Computed values

pristine Co(0001), surface Co atom (bonded to 9 Co, and to N of the adsorbate; 0.1 Å above the adsorbate-free surface's top heavy atom; one of 3 alike) beside the adsorbed product of the step Ti(NMe2)4 → Ti(NMe2)3* + NMe2*, coverage 1.19 per nm²; RPBE ΔSCF on r²SCAN+rVV10 geometries (remark: its lab check passed, but had no case like this; the product may have lower forms; about the mean of a spin-split line); core-level Co 2p3/2 binding-energy shift (relative to the substrate's own line): -0.09 eV